DFT results

amorphous indium-gallium oxide (3:1 In:Ga), Ga atom (bonded to 5 O at 1.86 to 2.17 Å), defect-free, quenched sample 8 by DFT (r2SCAN) (remark: such values missed their lab check; a learned potential made the glass) -> C_Q (e²qQ/h) of ⁷¹Ga 17.8 MHz, asymmetry parameter η of the electric field gradient tensor 0.85
amorphous indium gallium zinc oxide with an atomic ratio of In:Ga:Zn = 1:1:2, Ga atom (bonded to 4 O at 1.82 to 1.94 Å), defect-free, quenched sample 7 by HSE06 on r²SCAN geometries (remark: such values missed their lab check; a learned potential made the glass) -> C_Q (e²qQ/h) of ⁷¹Ga 22.0 MHz
amorphous gallium-zinc oxide (2:1 Ga:Zn), Ga atom (bonded to 5 O; 3.29 Å from the defect) at an O vacancy holding one H (charge -1; as H on metal; the missing O was bonded to 2 Ga and 1 Zn; nearest metals Ga at 1.7 Å, Zn at 2.0 Å, Ga at 2.5 Å, Zn at 3.0 Å and Ga at 3.1 Å) by LAK on r²SCAN geometries (remark: such values missed their lab check; a learned potential made the glass; metals trap two of the electrons) -> C_Q (e²qQ/h) of ⁷¹Ga 10.6 MHz
Ga$_{2}$O$_{3}$ (amorphous), Ga atom (bonded to 4 O; 3.53 Å from the defect) (the higher in coupling of 2 such) at an O vacancy (charge +2; the missing O was bonded to 4 Ga; nearest metals Ga at 2.1 Å, Ga at 2.1 Å, Ga at 2.3 Å, Ga at 2.4 Å and Ga at 3.1 Å) by LAK on r²SCAN geometries (remark: such values missed their lab check; a learned potential made the glass) -> C_Q (e²qQ/h) of ⁷¹Ga 16.4 MHz
amorphous indium gallium zinc oxide with an atomic ratio of In:Ga:Zn = 1:4:1, Ga atom (neighbours O at 1.81, 1.81 and 1.84 Å; H at 1.57 Å; nearest metal Ga at 3.01 Å; 1.57 Å from the defect) at interstitial H (charge -1; as H on metal; nearest metals Ga at 1.6 Å, Ga at 1.8 Å, Zn at 2.8 Å, Ga at 3.1 Å and In at 3.2 Å) by LAK on r²SCAN geometries (remark: such values missed their lab check; a learned potential made the glass; usually not the lowest form at this charge; the sign means little, as η is near 1) -> C_Q (e²qQ/h) of ⁷¹Ga -5.7 MHz, asymmetry parameter η of the electric field gradient tensor 0.98
amorphous indium-gallium oxide (1:5 In:Ga), Ga atom (bonded to 5 O at 1.81 to 2.27 Å), defect-free, quenched sample 5 by HSE06 on r²SCAN geometries (remark: such values missed their lab check; a learned potential made the glass) -> C_Q (e²qQ/h) of ⁷¹Ga 24.3 MHz
amorphous indium gallium zinc oxide with an atomic ratio of In:Ga:Zn = 2:3:1, Ga atom (bonded to 5 O; to 4 O without the defect; 3.49 Å from the defect) at interstitial H (charge +1; as a hydroxyl; nearest metals Zn at 2.3 Å, Zn at 2.4 Å, Ga at 2.4 Å, Ga at 2.5 Å and In at 3.0 Å) by HSE06 on r²SCAN geometries (remark: such values missed their lab check; a learned potential made the glass) -> C_Q (e²qQ/h) of ⁷¹Ga 15.4 MHz
amorphous gallium-zinc oxide (1:5 Ga:Zn), Ga atom (bonded to 5 O; to 4 O without the defect; 3.74 Å from the defect) at an O vacancy with one H 2.8 Å away (charge -1; as H on metal; the missing O was bonded to 1 Ga and 2 Zn; the metals nearest to the vacant site are Zn at 1.5 Å, Ga at 1.6 Å, Zn at 1.9 Å, Zn at 3.2 Å and Zn at 3.5 Å) by HSE06 on r²SCAN geometries (remark: such values missed their lab check; a learned potential made the glass; metals trap two of the electrons, and in HSE06 such forms are almost never as stable as charge +1; the sign means little, as η is near 1) -> C_Q (e²qQ/h) of ⁷¹Ga -8.0 MHz
amorphous Ga-Zn oxide (Ga:Zn = 5:1), Ga atom (bonded to 4 O; 3.27 Å from the defect) at an O vacancy with one H 2.1 Å away (charge -1; as H on metal; the missing O was bonded to 3 Ga; the metals nearest to the vacant site are Ga at 1.5 Å, Ga at 1.7 Å, Ga at 2.5 Å, Ga at 3.5 Å and Zn at 3.5 Å) by HSE06 on r²SCAN geometries (remark: such values missed their lab check; a learned potential made the glass; metals trap two of the electrons) -> C_Q (e²qQ/h) of ⁷¹Ga 23.7 MHz
amorphous In-Ga oxide (In:Ga = 1:2), Ga atom (bonded to 5 O; 3.72 Å from the defect) at an O vacancy holding one H (charge -1; as H on metal; the missing O was bonded to 2 In and 2 Ga; nearest metals In at 1.8 Å, Ga at 2.0 Å, In at 2.1 Å, Ga at 2.5 Å and Ga at 3.7 Å) by DFT (r2SCAN) (remark: such values missed their lab check; a learned potential made the glass; metals trap two of the electrons, and in HSE06 such forms are almost never as stable as charge +1) -> C_Q (e²qQ/h) of ⁷¹Ga -15.7 MHz, asymmetry parameter η of the electric field gradient tensor 0.47
amorphous indium gallium zinc oxide with an atomic ratio of In:Ga:Zn = 1:2:1, Ga atom (bonded to 5 O; 3.86 Å from the defect) at an O vacancy (charge +2; the missing O was bonded to 1 In and 2 Zn; nearest metals Zn at 2.0 Å, In at 2.0 Å, Zn at 2.1 Å, Ga at 3.5 Å and In at 3.7 Å) by LAK on r²SCAN geometries (remark: such values missed their lab check; a learned potential made the glass; includes a lasting rearrangement of the glass) -> C_Q (e²qQ/h) of ⁷¹Ga 20.1 MHz
amorphous gallium-zinc oxide (1:1 Ga:Zn), Ga atom (bonded to 5 O; to 4 O without the defect; 3.77 Å from the defect) at an O vacancy (charge 0; the missing O was bonded to 2 Ga and 1 Zn; nearest metals Ga at 1.5 Å, Ga at 1.6 Å, Zn at 2.3 Å, Zn at 3.3 Å and Ga at 3.6 Å) by DFT (r2SCAN) (remark: such values missed their lab check; a learned potential made the glass) -> C_Q (e²qQ/h) of ⁷¹Ga -18.3 MHz, asymmetry parameter η of the electric field gradient tensor 0.73
amorphous gallium-zinc oxide (1:2 Ga:Zn), Ga atom (bonded to 4 O at 1.81 to 1.89 Å) (the lower in coupling of 2 such), defect-free, quenched sample 4 by DFT (r2SCAN) (remark: such values missed their lab check; a learned potential made the glass) -> C_Q (e²qQ/h) of ⁷¹Ga -12.1 MHz, asymmetry parameter η of the electric field gradient tensor 0.75
amorphous indium gallium zinc oxide with an atomic ratio of In:Ga:Zn = 3:2:1, Ga atom (bonded to 4 O; 3.63 Å from the defect) at an O vacancy holding one H (charge -1; as H on metal; the missing O was bonded to 2 In, 1 Ga and 1 Zn; nearest metals Ga at 1.6 Å, In at 2.1 Å, In at 2.2 Å, Zn at 2.9 Å and Zn at 3.0 Å) by DFT (r2SCAN) (remark: such values missed their lab check; a learned potential made the glass; it may ionize in a larger cell; metals trap two of the electrons, and in HSE06 such forms are almost never as stable as charge +1) -> C_Q (e²qQ/h) of ⁷¹Ga -10.4 MHz, asymmetry parameter η of the electric field gradient tensor 0.18
amorphous In-Ga oxide (In:Ga = 1:1), Ga atom (bonded to 5 O at 1.89 to 2.19 Å), defect-free, quenched sample 8 by HSE06 on r²SCAN geometries (remark: such values missed their lab check; a learned potential made the glass) -> C_Q (e²qQ/h) of ⁷¹Ga -20.8 MHz